DFT results

- In6GaP2Sb5 [R3m], at 3 GPa: HSE06 calculated band gap 0.00 eV
- Au5Sn [R32], -1.5% biaxial strain in the (0001) plane: HSE06 calculated band gap 0.00 eV; vs experimental value: unstrained Au5Sn (R32): band gap 0 eV (a metal, no gap)
- BiAs3Se6 [P21/m], +0.75% biaxial strain in the (001) plane: evGW0@r2SCAN (remark: doubtful: the step to a band edge, which was taken from another method's bands, may not hold here) calculated band gap 0.97 eV
- zinc-blende BeS [F-43m], -1% biaxial strain in the (001) plane: LDA (VWN) calculated band gap 2.80 eV; vs experimental value: unstrained BeS (F-43m): band gap 5.5 eV
- PtHfSSe₃ [Pm]: HSE06+D3 calculated band gap 1.01 eV
- NiPbC₂O₆ [R-3m], at 2.5 GPa: HSE06 (remark: doubtful: the k-points may have missed a band edge, or a crossing of bands) calculated band gap 4.44 eV
- C22H12N2O2S [P-1], at 4 GPa: rev-vdW-DF2 calculated band gap 0.57 eV
- Fe3Sn [Pm-3n]: HSE06 calculated band gap 0.00 eV
- SnBa₂GeO₆ [P4/mmm]: optB86b-vdW calculated band gap 0.19 eV
- C₄H₉PO₄Se [Pc], at 4 GPa: DD-r2SCANH calculated band gap 6.67 eV
- IrCo₃Ti₂ [R-3m]: r²SCAN calculated band gap 0.00 eV
- NbAu₃Te₄ [P-42m]: optB88-vdW calculated band gap 0.00 eV
- Zn₆CoIr [Pmm2]: r²SCAN calculated band gap 0.00 eV
- C₉H₁₀P₂ [P2₁]: HISS calculated band gap 4.45 eV
- RuRh2In3 [I4/mmm], +0.75% biaxial strain in the (001) plane: PBEsol calculated band gap 0.00 eV
- Sn₂FeBa₃O₉ [P-3m1], at 5 GPa: HSE06 calculated band gap 0.00 eV